First-principles data

According to DFT-PBEsol, intermetallic Au3Cd2 in C2/m, No. 12 (uniaxially strained by +0.5% along [010]) has a unit cell dimension a of 9.114 Å, a lattice parameter b of 4.169 Å, a unit-cell parameter c of 6.466 Å, a volumetric mass density of 15.11 g/cm^3, an average distance from each atom to its closest neighbor of 2.876 Å and a shortest Cd nearest-neighbour distance of 2.874 Å.

At the DFT-PBEsol level, magnesium silver bismuth oxide (Mg2AgBiO4) in Pmc21, No. 26 shows a unit cell dimension a of 3.085 Å, a lattice parameter b of 11.36 Å, a unit-cell parameter c of 6.107 Å, a volumetric mass density of 6.663 g/cm^3 and an average distance from each atom to its closest neighbor of 2.050 Å.

According to DFT-PBEsol, scandium orthotantalate in P-4m2, No. 115 (under an applied pressure of 3 GPa) has a unit cell dimension a of 3.469 Å, a unit-cell parameter c of 5.099 Å, a volumetric mass density of 7.846 g/cm^3, an average distance from each atom to its closest neighbor of 2.010 Å, a shortest O nearest-neighbour distance of 1.976 Å and a maximum distance from O to its first-shell neighbors of 2.044 Å.

At the DFT (r2SCAN) level, osmium in P63/mmc, No. 194 (under an applied pressure of 2.5 GPa) shows a unit cell dimension a of 2.735 Å, a unit-cell parameter c of 4.314 Å, a volumetric mass density of 22.61 g/cm^3, an average distance from each atom to its closest neighbor of 2.673 Å, a shortest Os nearest-neighbour distance of 2.673 Å and a maximum distance from Os to its first-shell neighbors of 2.735 Å. In experiments on Os (P63/mmc) at ambient pressure, the density is 22.48 g/cm³ (directly measured). In experiments on Os (hcp, P63/mmc) at ambient pressure, a = 2.735, c = 4.318 Å.

At the DFT (r2SCAN) level, TaNbMoP3 in Amm2 (-1% uniaxial strain along [100]) shows a unit cell dimension a of 6.465 Å, a lattice parameter b of 3.305 Å, a unit-cell parameter c of 17.23 Å, a volumetric mass density of 8.346 g/cm^3, an average distance from each atom to its closest neighbor of 2.487 Å and a shortest Nb nearest-neighbour distance of 2.514 Å.

According to DFT-PBE, niobium cobalt aluminum sulfide (Nb2CoAlS2) in Pm, No. 6 has a unit cell dimension a of 5.028 Å, a lattice parameter b of 3.348 Å, a unit-cell parameter c of 5.920 Å, a volumetric mass density of 6.057 g/cm^3, an average distance from each atom to its closest neighbor of 2.349 Å and a β angle of the conventional unit cell of 112.5 °.

According to DFT (r2SCAN), niobium ruthenium oxide (NbRuO4) in Cmmm, No. 65 has a unit cell dimension a of 6.508 Å, a lattice parameter b of 6.606 Å, a unit-cell parameter c of 3.126 Å, a volumetric mass density of 6.375 g/cm^3, an average distance from each atom to its closest neighbor of 2.000 Å and a shortest O nearest-neighbour distance of 1.985 Å.

According to DFT-PBEsol, CrHfCN in Cm has a unit cell dimension a of 5.332 Å, a lattice parameter b of 3.131 Å, a unit-cell parameter c of 5.198 Å, a volumetric mass density of 10.47 g/cm^3, an average distance from each atom to its closest neighbor of 2.127 Å and a β angle of the conventional unit cell of 110.4 °.